Calculated properties

* gaseous CuBr, name: copper monobromide: binary-encounter-Bethe (BEB) theory on G0W0 levels//ωB97X-D3(BJ) (remark: not checked against measurements) ionization rate constant K_iz for Maxwellian electrons at T_e = 2 eV 3.1e-16 m³/s, ionization rate constant K_iz for Maxwellian electrons at T_e = 3 eV 2.2e-15 m³/s, ionization rate constant K_iz for Maxwellian electrons at T_e = 5 eV 1.2e-14 m³/s, ionization rate constant K_iz for Maxwellian electrons at T_e = 10 eV 5.6e-14 m³/s